DFT results

monoclinic NbW₃S₇Se [Cm], 2D sheet, 2 layers; r²SCAN+D3(BJ) (remark: doubtful); work function 5.92 eV
tetragonal TiRh₄Al₅ (1 1 0) [P4/mmm], 4.2 Å film; PBEsol; work function 4.67 eV
YPd₂Ga, (100)-oriented film, about 7 Å thick, with Al for the outermost Ga; BEEF-vdW; work function 4.48 eV
tetragonal Y₃AgZn₂ (1 1 0) [P4/mmm], 5.0 Å film; r²SCAN+D3(BJ); work function 3.26 eV
TiNiAg [I4mm], (110) surface, 13.4 Å film; LDA; work function 4.74 eV
tetragonal Ti₂VCN₂ (1 1 0) [I4/mmm], 8.3 Å film; LDA; work function 3.81 eV
ZrV2Ga4 [I4/mmm], (101) surface, 12.0 Å film; HSE06; work function 4.64 eV
rhombohedral CuAl₃ (112̄0) [R3̄m], 4.2 Å film; optB86b-vdW; work function 4.47 eV
TiTa8 [I4/mmm], (110) surface, 13.9 Å film; SOGGA; work function 4.83 eV
trigonal Sc₃NiAu₂ (101̄0) [P3̄m1], 8.0 Å film; HSE06; work function 3.42 eV
Sc3ZnAl3Si2 [P-62m], (10-10) surface, 17.4 Å film; WC; work function 3.02 eV
tetragonal ScTiSi (0 0 1) [P4/nmm], 14.3 Å film; r2SCAN; work function 3.11 eV
monoclinic HfTiGe₄ (1 1 0) [C2/m], 8.9 Å film; HSEsol; work function 4.42 eV
ScHfIrCo [F-43m], (110) surface, 6.7 Å film; HSE06; work function 4.16 eV
LaScSe2 [R-3m], (11-20) surface, 15.9 Å film; r2SCAN; work function 2.62 eV
orthorhombic TiNb₂Mo₃ (1 0 0) [Cmm2], 9.5 Å film; r²SCAN+SOC; work function 3.70 eV